Simulation summary

When SnSi15 in F-43m is calculated with r2SCAN, the density is 2.67 g/cm³ and the cohesive energy is 4.53 eV/atom.

When BeGaB3O7 in Pnna is calculated with r2SCAN, the hole self-trapping energy is 0.47 eV and the depth of the self-trapped hole's level is 1.76 eV.

We ran HSE06 on Ce2Ac2O7 in Fd-3m and found that its theoretical least direct gap is 4.12 eV.

When a (1-22)-oriented surface of Y6Mg3O2N2H2Se6 in P-1 is calculated with r2SCAN (remark: on (1−22), next to N and Y), the barrier to splitting gaseous H2 in r2SCAN is 0.25 eV, the barrier to splitting adsorbed H2 in r2SCAN is 0.40 eV, the transition-state energy for splitting H2 in r2SCAN is 0.25 eV and the energy of H2's fragments side by side in r2SCAN is -0.20 eV.

When NaGdGe38Se8S32 in P1 is calculated with r2SCAN, the shear modulus is 17 GPa and the Young's modulus is 40 GPa.

We ran r2SCAN on MoB4 in R-3m and found that its energy of formation is -0.22 eV/atom.

We ran r2SCAN on Nb5Ni6Sn6 in Cm and found that its net moment is 0.00 μB/atom.

When LaRu3Si2 in P6/mmm is calculated with r2SCAN, the bulk modulus is 183 GPa.

We ran r2SCAN on Ni9CdInSnN3 in R3m and found that its bulk modulus is 156 GPa.

We ran HSEsol on Pb3Pt2Sn3O16 in P2 and found that its volume is 11.9 Å³/atom.

When a (11-20)-oriented surface of ScNi3 in R-3m is calculated with r2SCAN, the surface energy is 2.17 J/m2.

We ran r2SCAN on Ru3Ir2ZnSi4 in C2/m and found that its energy of formation is -0.53 eV/atom.

When Ti2Co in Fd-3m is calculated with PBEsol, the density is 6.04 g/cm³, the energy above competing phases is -3 meV/atom and the states at Fermi level is 1.39 per eV per atom.

We ran r2SCAN on Ti2AgHg in P4/nmm and found that its density is 9.26 g/cm³, its cohesive energy is 3.18 eV/atom and its states at Fermi level is 0.50 per eV per atom.

We ran r2SCAN on Sc5Mg2Hf2Ga4B16 in R-3m and found that its energy of formation is -0.71 eV/atom.

When Li2PtSb in F-43m is calculated with r2SCAN+rVV10, the theoretical band gap is 0.00 eV.

When Na2Ca6Mn8Si15H3O42(BO3) in P1 is calculated with r2SCAN+U, the bulk modulus is 92 GPa.

When iridium trioxide in Pnna is calculated with r2SCAN (remark: the magnetic order is undecided), the net moment is 0.00 μB/atom.

We ran r2SCAN on W5Os2Ir5 in P2/m and found that its shear modulus is 209 GPa and its Young's modulus is 527 GPa.

When a neutral vacant Sr site (VSr) in SrO3 in Aea2 is calculated with r2SCAN, the change of the net moment by a vacancy is 0.00 μB.

When Ni6PtSi in Fm-3m is calculated with r2SCAN, the largest atomic moment is 0.60 μB, the magnetisation is 0.46 T, the size of the spin polarisation at Fermi level is 30 % and the lead of parallel spins over the best other order is 33 meV per magnetic atom.

We ran r2SCAN on Ag2CdGeSeS3 in Pc and found that its energy of formation is -0.42 eV/atom.

When potassium metavanadate in Pbcm is calculated with r2SCAN, the shear modulus is 12 GPa and the Young's modulus is 31 GPa.

We ran r2SCAN+U on FeCrO3 in R32 and found that its volume is 9.9 Å³/atom.